Simulation summary

With MACE-MPA-0+D3(BJ) (machine-learned potential), we obtain for AlGa3B4N4As4 [P-6m2] (remark: doubtful: the cell and its end members may not have kept one structure) an energy of mixing from AlBNAs and GaBNAs in the P-6m2 structure of 7.217 meV/atom.